First-principles data

- RuNi2Al3 [P-3m1, no. 164], +0.75% biaxial strain in the (11-20) plane: HSEsol volume 12 Å³ per atom
- PbMnMgF6 [P312, no. 149]: PBEsol+DMFT largest lasting moment of a d shell in the paramagnet 4.912 μB, largest instantaneous moment of a d shell 4.921 μB
- Ba3Sr3Cr5O15 [P1, no. 1]: r²SCAN net magnetic moment 0.5 μB per atom
- InGa7Se7S [P3m1], +3% biaxial strain in the (0001) plane: rev-vdW-DF2 volume 26 Å³ per atom